DFT results

Formula	Space group	Case	Theory	Result
Pd7Fe	Fm-3m, no. 225	-	r²SCAN	lowest optical phonon at the zone centre (negative if imaginary) 59.39 cm⁻¹
Zn4SSe2Te	Pmm2, no. 25	under +3.6% shear between [100] and [010]	PBEsol	lowest optical phonon at the zone centre (negative if imaginary) 49.61 cm⁻¹
α′-Ag3In	Pm-3m	-	PBEsol+SOC	lowest optical phonon at the zone centre (negative if imaginary) 97.61 cm⁻¹
CaSr3S4	P4/mmm, no. 123	+3% biaxial (100) strain at constant perpendicular cell length	r2SCAN+D3(BJ)-ATM	lowest optical phonon at the zone centre (negative if imaginary) 63.61 cm⁻¹; mean electronic relative permittivity 4.273; long-wavelength refractive index (mean over directions) 2.067
InGa2NSb2	Cm, no. 8	-	PBEsol	lowest optical phonon at the zone centre (negative if imaginary) 39.85 cm⁻¹
NbRu2Al	Fm-3m	-	r²SCAN	lowest optical phonon at the zone centre (negative if imaginary) 204.8 cm⁻¹
rock-salt PbTe	Fm-3m, no. 225	+0.75% strain applied along the [110] axis	PBEsol	lowest optical phonon at the zone centre (negative if imaginary) 40.47 cm⁻¹
GaCl2I	P-1	at 0.5 GPa	rVV10	lowest optical phonon at the zone centre (negative if imaginary) 37.08 cm⁻¹